Sn$_5$(AsO$_4$)$_3$F (#176)
functional: r2SCAN
calculated energy gap: 2.92 eV

Ag2BeGeS4 (I-4)
functional: HSE06
calculated energy gap: 2.69 eV

NaHoTe$_2$ (#166)
functional: HSE06
remark: 4f levels left out
calculated energy gap: 1.79 eV

Mg$_8$HgZn$_3$Te$_{12}$ (#1)
functional: an optimally tuned hybrid with spin-orbit coupling
calculated energy gap: 2.99 eV

In$_2$GeS (#122)
functional: HSEsol
calculated energy gap: 0.67 eV

AgZn$_2$InS$_4$ (#121)
functional: HSE06 with spin-orbit coupling
calculated energy gap: 2.20 eV
measured: Ag0.5In0.5ZnS2 (alloy): optical gap = 1.95 eV (solid solution of ZnS and AgInS2)

schafarzikite-type NiSb$_2$O$_4$
functional: HSE06
calculated energy gap: 3.05 eV

CaZnSi$_2$O$_6$ clinopyroxene
functional: DD-r2SCANH with spin-orbit coupling
calculated energy gap: 8.10 eV